Computed values

Calculations on Cu2Ni3Pt2 (C2/m, #12) with r²SCAN yield a states at Fermi level with spin-orbit coupling of 0.97 per eV per atom and a cohesive energy with spin-orbit coupling of 4.59 eV/atom.
Calculations on Nb2PdPt6 (C2/m, #12) with r²SCAN yield a states at Fermi level with spin-orbit coupling of 0.53 per eV per atom.
Calculations on BiMg6Zn (Amm2, #38) with r²SCAN yield a states at Fermi level with spin-orbit coupling of 0.41 per eV per atom.
Calculations on Al5AuSc6 (Cmmm, #65) with r²SCAN yield a states at Fermi level with spin-orbit coupling of 0.51 per eV per atom.